Simulation summary

NbSeS (space group #150) by rev-vdW-DF2 → volume per atom 21.3 Å³ per atom
NbSi2N4 (space group P-6m2) by DFT (r2SCAN) → theoretical min. direct gap 0.64 eV, theoretical SOC-corrected band gap 0.45 eV
In2TlF7 (space group #65) by r²SCAN+rVV10 → volume per atom 15.1 Å³ per atom
BiZrTh (space group #139) by r²SCAN+rVV10 → net magnetic moment μ 0.00 μB/atom
Ni12MnGe2Si10 (space group #47) by DFT (r2SCAN) → net magnetic moment μ 0.00 μB/atom
tetragonal CaSiO3 perovskite (space group #140) by hybrid DFT (HSE06) → theoretical min. direct gap 5.98 eV
ordered Cs0.5K0.5Si (space group #195) by hybrid DFT (HSE06) → theoretical min. direct gap 1.69 eV
Ti2Sb3S4 (space group #2) by r²SCAN+D3 → net magnetic moment μ 0.00 μB/atom
SnGaNiCoGe (space group #156) by DFT (r2SCAN) → formation energy from the elements -0.07 eV per atom
PtNaAsS2 (space group #4) by DFT (r2SCAN) → DOS effective mass of electrons mde 1.65 m₀, valence-band DOS effective mass 2.66 m₀, averaged hole mass from the r2SCAN meta-GGA 1.05 m₀, minimum energy separation to the next conduction band for states near the CBM 0.69 eV, m*e along the lightest axis 0.45 m₀, heaviest principal electron mass 1.07 m₀
BiCe7O16 (space group #225) by DFT (r2SCAN) → compression modulus 184 GPa
Ga7Pd16Y6 (space group #225) by DFT (r2SCAN) → net magnetic moment μ 0.00 μB/atom